| formula | space group | system | functional | remark | shortest nearest-neighbor distance [angstrom] |
|---|---|---|---|---|---|
| monoclinic ordered BeCd0.5Zn0.5Te1.5Se0.5 | Cm, no. 8 | - | DFT (PBEsol) | - | 2.223 |
| monoclinic Zn2CdO3 | C2, no. 5 | - | DFT (PBE) | - | 1.998 |
| monoclinic ordered Zr0.5Ti0.5GeSi | C2, no. 5 | - | DFT (PBEsol) | - | 2.616 |
| monoclinic NiCo4Fe2 | C2/m, no. 12 | - | DFT (PBEsol) | - | 2.435 |
| IrCo2 | C2/c | - | DFT (PBE) | - | 2.562 |
| ferroelectric TaLiO3 (11-20) | R3c, no. 161 | 10.3 Å thick film | DFT (PBEsol) | doubtful | 1.781 |
| monoclinic Co3Fe | P2/m, no. 10 | - | DFT (PBEsol) | - | 2.436 |
| monoclinic SnCu2Ag | P2_1/m, no. 11 | - | DFT (LDA) | - | 2.528 |
| monoclinic HfY2GeO7 | Cm, no. 8 | - | DFT (PBEsol) | - | 1.748 |
| monoclinic ordered Si0.5Ge0.25Sn0.25 | Cm, no. 8 | - | DFT (PBEsol) | - | 2.454 |
| monoclinic PbSiGe2 | Cm, no. 8 | - | DFT (PBE) | - | 2.418 |
| CuGaSeTe | Cc | - | DFT (PBE) | - | 2.445 |
| monoclinic W2TaGe2Si4 | Cm, no. 8 | - | DFT (PBEsol) | - | 2.618 |
| monoclinic Sn2ZnNa6 | C2/m, no. 12 | - | DFT (PBEsol) | - | 2.562 |
| monoclinic W2NbSiGe5 | Cm, no. 8 | - | DFT (PBEsol) | - | 2.636 |
| monoclinic ordered Zr0.25Ti0.75N | C2/m, no. 12 | - | DFT (PBEsol) | - | 2.060 |